DFT results

Ti–O bond cleavage in Ti(OH)F2-OTi(OH)3 (a cluster model of TiO2) by F⁻ in aqueous solution, 3 additional explicit water molecules, 1 M etchant, pathway in which the metal first binds the incoming group
functional: r2SCAN-D4/SMD//B3LYP-D4
remark: this method missed its lab check; the change with temperature is unreliable; the metal has fewer neighbors than in many solids, so may react far more easily than its film; the metal may hold too few waters; ωB97M-V's barriers on metals are below measured ones; forms with a further bridge, which can be much lower, were left out
log10 of the Eyring rate per bond in s⁻¹ (80 °C, 1 mol/L of etchant): 8.1

Al(CH3)2Cl on Al/Ni-terminated NiAl(110) with preadsorbed acac (2.4 nm⁻²), 1.64 nm² cell, acac: acetylacetonate
functional: r2SCAN+rVV10//rev-vdW-DF2
remark: the same calculation in rev-vdW-DF2 missed its lab check on clean surfaces; the clean surface's cell may differ in width
change in adsorption energy from the clean surface (positive if weaker): 0.04 eV

In-Ga-Zn oxide (amorphous, 2:3:1 metal atomic ratio), O atom (bonded to 3 In and 1 Ga; to 2 In and 1 Ga without the defect; 2.76 Å from the defect) at interstitial H (charge -1; as a hydroxyl; nearest metals Ga at 2.5 Å, In at 2.7 Å, In at 2.8 Å, In at 3.0 Å and Ga at 3.0 Å)
functional: DFT (r2SCAN)
remark: such values missed their lab check; a learned potential made the glass; it may ionize in a larger cell; metals trap two of the electrons, and in HSE06 such forms are almost never as stable as charge +1
quadrupole coupling C_Q of ¹⁷O: -2.98 MHz
field-gradient asymmetry η: 0.81

second transition state in the aqueous cleavage of the Si-O bond of SiH(CH3)2-OSiH3 (a cluster model of a silylated oxide or low-k film) by acid hydrolysis with H3O⁺, 3 further explicit waters, etchant at 1 mol/L, associative path; at this point: Si-O breaks
functional: B3LYP-D4/C-PCM
Si-O distance (bond to the leaving group): 2.330 Å
magnitude of the imaginary frequency: 48 cm-1

Ta (elemental tantalum) (Im-3m), isolated [100] wire in vacuum, 2.04 nm in diameter,, temperature 300 K, axial current flow, 60 atoms in the 1D unit cell
functional: RPBE on rescaled r2SCAN geometries
remark: not checked against measurements
ballistic conductance (Fermi level shifted by -0.2 eV): 55.4 G₀
ballistic conductance (Fermi level shifted by -0.1 eV): 54.1 G₀
ballistic conductance (Fermi level shifted by +0.1 eV): 50.8 G₀
ballistic conductance (Fermi level shifted by +0.2 eV): 52.1 G₀

the reaction cyclo[CH(SiI2)CHCHCHCH]* → (Cp)* + SiI2* on Ni/Si-terminated NiSi(010) (axes b < a < c)
functional: r2SCAN+rVV10//rev-vdW-DF2
remark: the same calculation in rev-vdW-DF2 missed its lab check; a bond is so stretched that an adsorbate may be little more than its pieces; the barrier may be far too high, as the path may not begin at the reactant's lowest pose
activation barrier from the adsorbed reactant: 1.14 eV

Ge vacancy with added 2 H near the interface of pseudomorphic Si0.5Ge0.5 on Si(001), 3.5 Å deep in Si0.5Ge0.5, measured from interface 1
functional: hybrid DFT (HSE06)
remark: one site in one model
net spin moment (charge state -2): 0.00 μB

vacant O site near the interface of SiO2 on both polar faces of Al0.25Ga0.75N, 5.9 Å into the amorphous SiO2 from interface 1, the metal face, (0001), of Al0.25Ga0.75N against SiO2, total charge 0, reaction: among the atoms of Si-Si + H2, a step that breaks H-H and forms Si-H and Si-H
functional: RPBE
remark: one path at one site in one model; a more direct path may be much lower; may include a change elsewhere in the stack; the reactants have a lower arrangement; not checked against measurements
forward barrier: 1.63 eV

amorphous Ga2O3 (a-Ga2O3), O atom (bonded to 3 Ga at 1.83 to 2.26 Å), sample 6, generated by quenching, no defect introduced
functional: LAK on r2SCAN geometries
remark: such values missed their lab check; a learned potential made the glass
quadrupole coupling C_Q of ¹⁷O: 5.04 MHz

In-Ga-Zn oxide (amorphous, 1:1:2 metal atomic ratio), O atom (bonded to 1 In and 3 Zn; 3.02 Å from the defect) at an O vacancy holding one H (charge -1; as H on metal; the missing O was bonded to 1 In, 1 Ga and 2 Zn; nearest metals In at 2.0 Å, Zn at 2.0 Å, Zn at 2.1 Å, Ga at 2.2 Å and Zn at 3.4 Å)
functional: DFT (r2SCAN)
remark: not checked against measurements; a learned potential made the glass; metals trap two of the electrons, and in HSE06 such forms are almost never as stable as charge +1; without the cell's charged background, about 0.2 eV higher per unit of positive charge; with the core hole its sign may differ
initial-state O 1s binding-energy shift (relative to its element's mean in the defect-free film): -0.46 eV
initial-state O 1s binding-energy shift (relative to the same atom without the defect): -0.18 eV

monoclinic hafnium(IV) oxide (P21/c), Al atom occupying a Hf lattice site complexed with an O-site vacancy, O site with Hf coordination number 4 and average bond distance 2.20 Å, supercell moment 0 μB for charge -1, 1 μB for charge -2
functional: DD-r2SCAN
remark: the pair isn't bound at some charges
transition level above valence band (-1/-2): 6.11 eV
transition level below conduction band (-1/-2): 0.47 eV

PtAl2 (platinum dialuminide) (Fm-3m), Ag atom occupying an Al lattice site
functional: RPBE on r2SCAN geometries
remark: not checked against measurements
solution energy (against bulk Ag and bulk Al): 1.52 eV